Calculated properties

BiGaO3 [Pcca] by r2SCAN -> G 44 GPa, Young modulus 114 GPa
RbTiF4 [P4/nmm, #129] by r2SCAN -> formation energy from the elements -3.5 eV/atom